When the neutral Ca vacancy in Ca<sub>2</sub>Rh (space group I4/mcm, No. 140) (24-atom cell, Ca-rich) is calculated with PET-OMAD-S (machine-learned potential), the E<sub>f</sub> is 1.94 eV.
When NaLi<sub>2</sub>AsO<sub>4</sub> (space group Pmn2<sub>1</sub>, No. 31) is calculated with HISS, the calculated E<sub>g</sub> (direct) is 7.346 eV.